## rutile germanium dioxide, Al-Al pair (Al_Ge–Al_Ge), charge 0, spin 1, about Cs symmetry, nucleus: O with 2 Ge at 1.88 Å and 1 Al at 1.89 Å, 2.65 Å from the atom with the most spin, mean of 2 alike
r2SCAN on HSE06 geometries results
¹⁷O C_Q: 6.21 MHz
spin-up minus spin-down electron count in the atom's Voronoi cell: 0.058 electrons

## magnesium on Mo sites in the tetragonal MoSi₂(110) / Ti-terminated TiN(111) coincidence interface, 1 solute per 0.71 nm², 4:9 surface unit cell match, twist angle 0.1°, TiN strain 0.9% and 0.6%
r2SCAN results
remark: this method missed its lab check; an idealized interface, with no sites tried inside the TiN; the conductor would break within itself first
Rice-Wang ΔW_sep per solute, solute retained on the cleaved TiN surface (< 0 embrittling): -0.82 eV
areal change in work of separation caused by the solute (negative if embrittling), solute on the TiN fracture surface: -0.19 J m⁻²

## otherwise bare AlN(000-1) with a 2x2 array of Al adatoms, reaction AlCl3(g) → AlCl2* + Cl* (dissociative adsorption; AlCl2 goes to the N rest atom and Cl to the Al adatom) at an adatom and the nearest rest atom (bare Al and bare N), simulation cell of area 1.00 nm²
r2SCAN+rVV10 results
remark: its k-points omit Γ, so the gap may be too wide
computed energy gap of the unreacted thin slab including surface states: 1.69 eV
computed E_gap (thin slab, incl. surface states, TS): 2.28 eV
computed HOMO–LUMO gap of the thin slab with adsorbed reaction products (including surface states): 3.19 eV

## surface reaction HI* + O* → OH* + I* at the Si-terminated HfSi(210) facet (axis convention b < c < a)
rev-vdW-DF2 results
remark: not checked against measurements
reaction energy relative to isolated adsorbed species, without coadsorbate interactions: -0.57 eV

## Ti5Si3 in P63/mcm, N at a vacancy of Si near Si on Ti's site, replacing one 4d Ti atom
r2SCAN results
remark: not checked against measurements; probably only metastable against splitting into two defects
formation energy relative to that of interstitial N next to a vacancy of Ti, vacancy on the 4d Ti site: -0.42 eV

## In-Ga-Zn oxide (amorphous, 10:1:1 metal atomic ratio), In atom (bonded to 5 O; 3.82 Å from the defect) at an O vacancy holding one H (charge +1; as H on metal; the missing O was bonded to 2 In and 1 Ga; nearest metals In at 1.8 Å, In at 2.2 Å, Ga at 2.8 Å, In at 3.2 Å and In at 3.6 Å)
LAK on r2SCAN geometries results
remark: such values missed their lab check, which had only other elements; a learned potential made the glass
¹¹⁵In NMR quadrupolar coupling parameter C_Q: -194 MHz

## wurtzite AlN with 12.5% Li and 25% Hf on the cation sublattice, stress-free, one Al₃₀Hf₁₂Li₆N₄₈ SQS, homogeneous ferroelectric reversal along the path through the layered-hexagonal nonpolar reference
HSE06 on r2SCAN+rVV10 geometries results
computed bandgap (at the transition state): 2.75 eV

## In-Ga-Zn oxide (amorphous, 1:4:1 metal atomic ratio), O atom (neighbours Ga at 1.88 Å (which has 4 O), Ga at 1.96 Å (5 O), Ga at 2.02 Å (5 O); 2.61 Å from the defect) at an O vacancy (charge +2; the missing O was bonded to 1 In and 2 Ga; nearest metals In at 1.8 Å, Ga at 2.2 Å, Ga at 2.5 Å, In at 3.2 Å and Ga at 3.5 Å), broadening width 1 eV, energies corrected to reproduce the experimental peak in ZnO
LAK with a full core hole on r2SCAN geometries results
remark: not checked against measurements; a learned potential made the glass; includes a lasting rearrangement of the glass
absolute height of the 1st of 4 peaks in the oxygen K-edge absorption spectrum: 1.35 Mb
O K-edge XAS intensity at the top of peak 2 of 4 (as a cross section): 0.86 Mb
O K-edge XANES intensity at the top of peak 3 of 4 (as a cross section): 0.67 Mb
O K-edge NEXAFS peak height (absolute cross section, 4th of 4 peaks): 0.52 Mb

## ordered Mg₀.₅Zn₀.₅Se in P-4m2, #115, Mg-site Ca, chemically ordered alloy
HSE06 results
nearest-neighbour Ca–Se distance, charge state 0: 2.75 angstrom
Ca off-site displacement, q = 0: 0.01 angstrom

## molybdenum phosphide (MoP) in P-6m2, #187, Mo-site Re, chemical potentials bounded by the elemental phases or spontaneous vacancy formation, competing compounds not considered
optB86b-vdW on r2SCAN geometries results
remark: not checked against measurements
defect formation energy of dissolved Re, Mo-rich chemical potentials, bulk Re reference: 0.88 eV
defect formation energy of dissolved Re, P-rich chemical potentials, bulk Re reference: -0.49 eV

## TaN in P-6m2, cleavage through a sheet of C on N sites in the (10-10) plane, WC-type structure, 2.95 C per nm² or 1 per 4 primitive cells of the plane, neutral cell, cut between atomic planes 1.70 Å apart, with N outermost on one side and Ta on the other
r2SCAN results
remark: r2SCAN probably overstates the clean faces' magnetism; the guest affects this cut only indirectly
rigid-body separation energy E_sep at a crack opening of 0.25 Å: 0.665 J m⁻²
rigid-body separation energy E_sep at a crack opening of 0.45 Å: 1.707 J m⁻²
rigid-body separation energy E_sep at a crack opening of 0.52 Å: 2.103 J m⁻²
rigid-body separation energy E_sep at a crack opening of 0.65 Å: 2.835 J m⁻²
rigid-body separation energy E_sep at a crack opening of 0.9 Å: 4.130 J m⁻²
rigid-body separation energy E_sep at a crack opening of 1.4 Å: 5.746 J m⁻²

## clean Mo(110), C atom (in C8H21N2Si; bonded to N and 3 C; one of 2 alike) of reacted SiH2(NHtBu)2 (split into C8H21N2Si (on Mo) and H (on Mo)), areal coverage of 0.65 per square nanometer
r2SCAN ΔSCF on r2SCAN+rVV10 geometries results
remark: not checked against measurements; other products may be lower
core-level C 1s binding-energy shift (relative to C bonded to N and 3 C in gaseous SiH2(NHtBu)2, after adding the adsorbate-free surface's work function): -0.44 eV
initial-state part of the C 1s shift (relative to C bonded to N and 3 C in gaseous SiH2(NHtBu)2, after adding the adsorbate-free surface's work function): 1.47 eV
final-state (screening) part of the C 1s shift (relative to C bonded to N and 3 C in gaseous SiH2(NHtBu)2, after adding the adsorbate-free surface's work function): -1.91 eV